Computed values

* InSbPAs [Pmm2, no. 25]: PBE (remark: doubtful: it relaxed to a cell whose proportions differ from the given one's by over 8%) V/N 25.3 Å^3/atom
* sodium yttrium fluoride (NaYF₄) [R-3m, no. 166]: PET-MAD-S 1.6+D3(BJ) (machine-learned potential) elastic stiffness c44 32.73 GPa, Poisson's ratio from the Hill-averaged bulk and shear moduli 0.237, longitudinal sound velocity v_l (polycrystalline) 5.400 km s⁻¹, isotropic aggregate V_S 3.172 km s⁻¹, Debye temperature derived from elastic moduli 438.5 K
* HfSiN₂ [P4/mmm, no. 123]: r2SCAN+rVV10 density of states within about 0.2 eV of the Fermi energy 0.378 states/eV per atom, average band velocity magnitude at E_F 7.713 10⁵ m/s
* WMoS₂Se₂ [P-6m2, no. 187], -3% biaxial strain parallel to (0001): GFN1-xTB (tight binding) (remark: doubtful: it relaxed to a cell whose proportions differ from the given one's by over 8%) V/N 17.2 Å^3/atom